DFT results

Compound	Case	Theory	Remark	Reaction energy of putting back the most weakly held molecule [eV]
disordered RuO<sub>2</sub> layer on Ru(0001), with 3.8 OH per nm² (a model of ruthenium's native oxide)	full inhibitor layer of aniline (bound by aniline + OH* → C6H6N* + H2O), 1.57 nm² cell, 3.8 molecules per nm²	r2SCAN+rVV10	this method missed its lab check on layers' densities and losses; one patch of a glass that a learned potential made; sensitive to the site; the layer with a gap isn't in its best packing	-0.62